DFT results

A substitutional manganese impurity at the iron site (Mn$_{\mathrm{Fe}}$) (next to 8 Fe) in Fe$_5$Si$_3$ (Im$\bar{3}$m) (Mn doping level: 20%) was studied in HSE06 hybrid DFT, where its density of states within about 0.4 eV of the Fermi level equals 0.201 states/eV per atom, its spin polarisation near the Fermi level equals 95.83 %, its net spin moment of the cell equals 3 μB and its largest spin moment on one atom equals 3.308 μB.

Pd$_8$InGa$_2$ (Immm) was studied in HSEsol, where its density of states within about 0.4 eV of the Fermi level equals 0.259 states/eV per atom.

Within HSE06 hybrid DFT, a substitutional mercury impurity at the zinc site (Hg$_{\mathrm{Zn}}$) in ScZr$_2$Rh$_4$Zn (R$\bar{3}$m) (1 of 4 replaced) (remark: doubtful: it includes the strain energy of another functional's geometry) is found to have a substitution energy of 0.72 eV.

Within DFT (PBEsol), the (110) surface of Co$_5$Pd (P4/mmm) (7.2 Å slab) is found to have a surface energy of 2.52 J/m².

The (001) surface of Mo$_2$VO$_6$ (P4$_2$/mnm) (12.5 Å slab) was studied in HSE06 hybrid DFT (remark: doubtful: this k-mesh is coarse for a metal), where its work function equals 4.41 eV.

Cu$_4$MnSe$_4$ (I$\bar{4}$2m) was studied in r2SCAN meta-GGA, where its density of states within about 0.4 eV of the Fermi level equals 0.476 states/eV per atom, its spin polarisation near the Fermi level equals 42.44 % and its largest spin moment on one atom equals 3.877 μB.

Within HSE06 hybrid DFT, the (001) surface of MgS$_2$ (Pa$\bar{3}$) (9.1 Å slab) is found to have a calculated smallest direct gap of 3.719 eV.

Within DFT (PBEsol), a substitutional indium impurity at the germanium site (In$_{\mathrm{Ge}}$) (site 1 of 2) in Al$_2$Ge$_2$O$_7$ (P2$_1$/m) (1 of 8 replaced) is found to have a substitution energy of 2.72 eV.

Within r2SCAN meta-GGA, the (0001) surface of hexagonal C40 titanium disilicide (8.7 Å slab) is found to have a density of states within about 0.2 eV of the Fermi level of 0.436 states/eV per atom.

Within PET-OMat-S (machine-learned potential), TiWSi$_4$ (C2/m) is found to have a formation energy of -0.26 eV per atom.

Neutral arsenic on the gallium site (As$_{\mathrm{Ga}}$) (site 1 of 5) in ordered Ga$_{0.625}$Al$_{0.375}$As (P1) (32-atom supercell, referenced to the pure elements) was studied in r2SCAN meta-GGA, where its formation energy equals 2.23 eV.

Within r²SCAN+rVV10, MgCo$_6$SbAs$_3$ (P$\bar{6}$m2) is found to have a density of states within about 0.4 eV of the Fermi level of 0.538 states/eV per atom, a spin polarisation near the Fermi level of -5.52 % and a largest spin moment on one atom of 1.232 μB.

Y$_6$CoNiTe$_2$ (Pm) was studied in HSE12s, where its calculated band gap equals 0.00 eV.

Within MACE-MPA-0 (machine-learned potential), the (10-10) surface of Ru2Ir (P-3m1) (7.0 Å film) is found to have a surface energy of 2.80 J/m².

The (100) surface of BaLaFeO4 (I4mm) (5.6 Å film) was studied in DFT (PBEsol), where its magnetic moment equals 0.50 μB per atom.

V$_2$Pt (I4/mmm) was studied in HSE06 hybrid DFT, where its calculated band gap equals 0.00 eV.